First-principles data

Q: What does HSE06 (relaxed in HSE06) give for a single H substituting for one O in amorphous In–Si oxide of composition In:Si = 14:1 (mean over sites) (remark: a learned potential made the glass; not checked against measurements; the RPA puts such levels lower in energy; some of its traps are shallow in r2SCAN, and may ionise in a larger cell; leaves out sites that trap nothing; at some sites another trap is over 1 eV lower)?
A: The (-/+) defect level below the bottom of the conduction band is -1.07 eV and the EC − ε(+1/-1) after any downhill hop in each charge state is -1.31 eV.

Task: estimate the r2SCAN+rVV10 on r2SCAN geometries result for an excess Ir atom in non-crystalline GeSe2 (charge -1, Fermi level at mid-gap, mean over cells' lowest sites) (remark: not checked against measurements; a learned potential made the glass; the guest binds to a flaw of the glass in some cells).
Answer: insertion energy relative to bulk Ir -0.43 eV and formation energy with μ_Ir set to the energy of an isolated Ir atom -8.00 eV

Task: estimate the LAK on r2SCAN geometries result for an O atom (bonded to 4 Zn; 3.84 Å from the defect) at an O vacancy (charge +2; the missing O was bonded to 4 Zn; nearest metals Zn at 2.3 Å, Zn at 2.4 Å, Zn at 2.6 Å, Zn at 3.3 Å and Zn at 3.4 Å) in a-GaZnO (Ga:Zn = 1:5) (remark: such values missed their lab check; a learned potential made the glass).
Answer: C_Q (e²qQ/h) of ¹⁷O -1.58 MHz

Task: estimate the rev-vdW-DF2 result for an ordered monolayer of the alkyne C14H26 (R-C≡CH → RCC* + ½ H2, R = dodecyl) on pristine Ag(111) (remark: this kind of calculation missed its lab check).
Answer: most stable coverage by energy per molecule (among 3.97, 4.63 and 5.56) 4.63 molecules/nm²

Q: What does r2SCAN+rVV10 give for a short-circuited W(110)/HfO2(001)/W(110) capacitor with a polar Pca2_1 film (8 cation planes thick, bcc W strained to fit the film, abrupt single-domain model, polarization counted from cubic fluorite, with 1/2 O added and 1/2 H added for each outermost cation at its top interface, polarized away from the top interface, at the interface that the polarization points away from) (remark: not checked against measurements)?
A: The maximum O–cation rumpling at the film's termination (positive for O outward) is 1.81 Å.

Task: estimate the LAK on r2SCAN geometries result for a Zn atom (neighbours O at 1.93, 2.04, 2.04 and 2.13 Å; nearest metal In at 2.97 Å; 3.3 Å from the defect) at an O vacancy holding one H (charge 0; as H on metal; the missing O was bonded to 1 In and 2 Ga; nearest metals Ga at 1.8 Å, Ga at 2.0 Å, In at 2.4 Å, Zn at 3.3 Å and In at 3.6 Å) in amorphous mixed oxide of indium, gallium and zinc in the atomic proportions 1:3:2 (remark: a learned potential made the glass; this form is never the stable one in HSE06).
Answer: integrated s spin density within the atom's PAW sphere 0.005 electrons, atomic p spin population (PAW sphere) 0.001 electrons and d component of the site-projected spin magnetisation (PAW sphere) 0.004 electrons

Q: What does DFT (PBEsol) give for diffusion of the Cr_Ti-V_Ti complex in alpha-titanium (P6_3/mmc, #194) (path: the lowest for long-range travel within one plane) (remark: a rival form or path lies close; this method missed its lab check)?
A: The migration volume (positive if pressure raises the barrier) is 1.0 Å³, the strain derivative of the migration barrier for biaxial strain in the (001) plane (tensile positive) is -7 meV/%, the (∂Em/∂ε)_min over orientations, uniaxial stress along [100], tension positive is -31 meV/% and the highest change in migration barrier per unit tensile strain over all orientations, uniaxial stress along [100] is 42 meV/%.

Q: What does r2SCAN meta-GGA give for an O atom (bonded to 2 In and 2 Zn; 2.66 Å from the defect) at an O vacancy holding one H (charge +1; as H on metal; the missing O was bonded to 2 In and 1 Zn; nearest metals In at 2.1 Å, Zn at 2.5 Å, Zn at 2.6 Å, In at 2.7 Å and Zn at 3.2 Å) in amorphous mixed oxide of indium, gallium and zinc in the atomic proportions 2:1:2 (remark: not checked against measurements; a learned potential made the glass; without the cell's charged background, about 0.2 eV higher per unit of positive charge; with the core hole its sign may differ)?
A: The initial-state chemical shift of the O 1s binding energy from its mean in the defect-free film is 0.07 eV and the defect-induced initial-state shift in the O 1s binding energy of the same atom is 0.23 eV.